Computed values

## Li4RhH4 (I4/m)
r2SCAN results
density: 2.81 g/cm³
energy above competing phases: -14 meV/atom
cohesive energy: 2.80 eV/atom
states at Fermi level: 0.13 per eV per atom
expt.: density 2.707 g/cm³ (tetragonal, single crystal, single-crystal X-ray diffraction)

## Ag1 Cd1 Zr2 (P4mm)
r2SCAN results
density: 8.00 g/cm³
energy above competing phases: 33 meV/atom
cohesive energy: 3.93 eV/atom
states at Fermi level: 0.37 per eV per atom

## C1 Hf2 (Fd-3m)
r2SCAN results
density: 12.41 g/cm³
cohesive energy: 7.55 eV/atom
states at Fermi level: 0.321 per eV per atom

## In3AsS3 (Cm)
r2SCAN+rVV10 results
density: 4.47 g/cm³
energy above competing phases: 73 meV/atom
cohesive energy: 3.47 eV/atom

## hexagonal Ga2S3
r2SCAN results
density: 3.56 g/cm³
energy above competing phases: -32 meV/atom
cohesive energy: 3.70 eV/atom
expt.: Ga2S3 (Cc): cohesive energy 3.92 eV per atom (heats of formation); Ga2S3 (α, monoclinic, Cc): density 3.74 g/cm³

## Ba3 Ge2 Si2 (Immm)
r2SCAN results
density: 4.95 g/cm³
energy above competing phases: 26 meV/atom
cohesive energy: 3.90 eV/atom
states at Fermi level: 0.53 per eV per atom

## Cr2 O5 Si1 (I4_1/amd)
r2SCAN results
density: 4.08 g/cm³
energy above competing phases: 7 meV/atom
cohesive energy: 5.88 eV/atom

## B1 Ba1 S3 (P1)
r2SCAN+rVV10 results
density: 3.24 g/cm³
energy above competing phases: 53 meV/atom
cohesive energy: 4.82 eV/atom

## Ag2 Cd1 Li1 (Pmmn)
r2SCAN results
density: 8.03 g/cm³
energy above competing phases: -8 meV/atom
cohesive energy: 2.27 eV/atom
states at Fermi level: 0.26 per eV per atom

## As1 Cu1 Ge1 Te1 (Pmn2_1)
r2SCAN results
density: 5.78 g/cm³
energy above competing phases: 16 meV/atom
cohesive energy: 3.31 eV/atom
states at Fermi level: 0.14 per eV per atom

## C11b WSi2
revTPSS results
density: 10.00 g/cm³
states at Fermi level: 0.08 per eV per atom
expt.: density 9.75 g/cm³ (MoSi2 type (C11b), X-ray density)

## O9 Sr2 V3 (Cc)
r2SCAN+U results
density: 4.23 g/cm³
energy above competing phases: -6 meV/atom